Within r2SCAN+rVV10, a B2 PrMg(100)/cubic BaS(100) junction is found to have a smallest cross-interface atomic separation of 2.90 Å and an interface dipole of 0.595 eV.
Within r2SCAN+rVV10, a fcc Pt(110)/tetragonal WO3(001) junction, lattice match 2 is found to have a smallest cross-interface atomic separation of 1.95 Å and an interface dipole of -1.02 eV.
Within r2SCAN+rVV10, a hexagonal Hf3Al3C5(0001)/cubic AlAs(110) junction is found to have a smallest cross-interface atomic separation of 2.44 Å and an interface dipole of -1.64 eV.
a hexagonal WN(0001)/rhombohedral Al2O3(0001) junction was studied in r2SCAN+rVV10, where its smallest cross-interface atomic separation equals 2.44 Å and its interface dipole equals 3.27 eV.
a C15 NdMg2(111)/hexagonal GaN(0001)A junction, lattice match 2 was studied in r2SCAN+rVV10, where its smallest cross-interface atomic separation equals 2.33 Å and its interface dipole equals -0.495 eV.
a cubic RuAl(100)/monoclinic HfO2(11-1) junction was studied in r2SCAN+rVV10, where its smallest cross-interface atomic separation equals 1.98 Å and its interface dipole equals 0.0988 eV.
a hexagonal Pt2B(0001)/zinc-blende AlSb(111)A junction, lattice match 2 was studied in r2SCAN+rVV10, where its smallest cross-interface atomic separation equals 2.53 Å and its interface dipole equals 1.76 eV.
a fcc Au(100)/cubic CsBr(110) junction, lattice match 2 was studied in r2SCAN+rVV10, where its smallest cross-interface atomic separation equals 2.95 Å and its interface dipole equals 1.78 eV.
Within r2SCAN+rVV10, a bcc Cs(110)/4H SiC(11-20) junction is found to have a smallest cross-interface atomic separation of 3.19 Å and an interface dipole of -2.23 eV.
Within r2SCAN+rVV10, a rutile IrO2(110)/tetragonal ZnF2(100) junction, lattice match 2 is found to have a smallest cross-interface atomic separation of 1.85 Å and an interface dipole of 0.435 eV.
an orthorhombic PdSi(011)/tetragonal Ba2SnO4(001) junction was studied in r2SCAN+rVV10, where its smallest cross-interface atomic separation equals 1.60 Å and its interface dipole equals 3.53 eV.
a fcc Au(100)/trigonal CuScS2(11-20) junction was studied in r2SCAN+rVV10, where its smallest cross-interface atomic separation equals 2.52 Å and its interface dipole equals 0.687 eV.